DFT results

- Br₆CuInNa₂ (R3): r2SCAN+rVV10 density 4.19 g/cm³, energy above competing phases 33 meV/atom, cohesive energy 2.95 eV/atom
- Hf₂O₃Se (P2₁): r2SCAN+rVV10 volume 14.5 Å³/atom
- DyNiSb (F4̄3m): DFT (PBE) formation energy -0.91 eV/atom
- LiMn3S4 (I-42m): DFT (r2SCAN) formation energy -1.08 eV/atom
- LiTe₂Y (P3̄m1): r2SCAN+rVV10 density 5.12 g/cm³, energy above competing phases -39 meV/atom
- BaO₆SrZr₂ (Cmcm): hybrid DFT (HSE06) calculated least direct gap 4.97 eV
- Y2OsAl4Ge2 (I4/mmm): DFT (r2SCAN) volume 19.4 Å³/atom
- TlAlSi2Te6 (P1): HSEsol formation energy -0.27 eV/atom
- Br₃Ga (P2₁/c): r2SCAN+D4 lattice energy 90.7 kJ/mol
- CaF₆Rh (R3̄): DFT (r2SCAN) density 3.66 g/cm³, energy above competing phases -31 meV/atom, cohesive energy 4.27 eV/atom
- Ba₂F₆Mg (I4/mmm): G0W0 from r2SCAN least direct gap by G0W0 from r2SCAN 11.04 eV, excess of the least direct gap over the band gap by G0W0 from r2SCAN 0.02 eV
- FLaO₂Sr (P3m1): hybrid DFT (HSE06) formation energy -3.47 eV/atom
- CLuMn₂Si (Cmcm), double counting: fixed, kelvin: 600: PBEsol+DMFT at 600 K with a fixed double counting, paramagnetic paramagnet's gap by DMFT 0.0 eV, mass enhancement by DMFT 2.1, electronic heat capacity coefficient γ by DMFT, per formula unit 31.0 mJ/(mol K²), paramagnet's largest lasting local moment along one axis by DMFT 1.0 μB, largest instantaneous local moment along one axis by DMFT 2.17 μB
- Fe₂Na₂S₃Se (P2₁): DFT (r2SCAN) density 2.89 g/cm³, energy above competing phases 2 meV/atom, cohesive energy 3.74 eV/atom
- BaSnZn (P6₃/mmc): DFT (r2SCAN) density 5.61 g/cm³, energy above competing phases -22 meV/atom, cohesive energy 2.89 eV/atom, states at Fermi level 0.16 per eV per atom
- Co₅F₁₂Li₂ (P1̄): DFT (PBE) largest atomic moment 2.54 μB, magnetisation 0.47 T, lead of parallel spins over the best other order -12 meV per magnetic atom